HISS gives H interstitial in an amorphous In-Sn mixed oxide (In:Sn = 5:1 by moles of metal) (per-site values, averaged) (remark: a learned potential made the glass; leaves out levels buried in the valence band, so may be too shallow) an occupied KS level of H measured from the conduction-band minimum, q = -1 of -2.27 eV.